- rhombohedral SnPd₃Te₆ [R3m]: MACE-MPA-0 (machine-learned potential) formation energy from the elements -0.33 eV/atom
- WVS2Se2 [P3m1]: rev-vdW-DF2 formation energy from the elements -0.67 eV/atom